LaPtInSn2 (space group P4/nmm) by GGA-PBEsol → ρ 9.15 g/cm3, DOS(E_F) 0.35 per eV per atom
C-doped GaAs–25% GaP (doping level 10^19.25 cm⁻³) after growth at 725 °C and anion share 0 by VASP (PBEsol with hybrid band edges) (remark: in holes, at the solubility limit) → log10 of the maximum achievable doping in cm⁻³ 15.12
Sr3EuRhO6 (space group R-3c) by GGA-PBEsol → energy to promote an f electron to empty band states (Hubbard-I limit) 7.3 eV
Li2Y2Cu2P3 (space group P-3m1) by r²SCAN → magnetic moment per atom 0.00 Bohr magnetons per atom
AcPtSn (space group P6_3/mmc) by r2SCAN+rVV10 → maximum local moment m_max 0.09 Bohr magnetons, volume magnetization μ_0M 0.05 T, abs(P(E_F)) 36 %, energetic preference for ferromagnetism over the lowest-lying alternative ordering 4 meV per magnetic atom
BaHg (space group Pm-3m) by GGA-PBE → ΔE_f -0.55 eV per atom
Li2Nb8Rh7Pt2 (space group I4/mmm) by r2SCAN+rVV10 → ρ 10.63 g/cm3, energy relative to competing phases 70 meV atom⁻¹, cohesive energy (E_coh) 6.25 eV per atom, DOS(E_F) 0.75 per eV per atom
Sr2Ti2As2H3 (space group I4/mmm), (114) surface by r2SCAN+rVV10 → surface energy σ 1.24 J m⁻²